Calculated properties

## Cd$_{2}$Zn$_{2}$Pt$_{4}$La$_{3}$ (Imm2, No. 44)
BEEF-vdW results
density of states within about 0.4 eV of the Fermi level: 0.542 states/eV per atom